Computed values

Within r2SCAN+rVV10 with HSE06 band edges, the RbSmS2(11-20)/SrTiO3(100) heterojunction (remark: 4f levels left out) is found to have a valence band offset of the film with respect to the substrate of 1.54 eV and a conduction band offset of the film with respect to the substrate of 1.30 eV.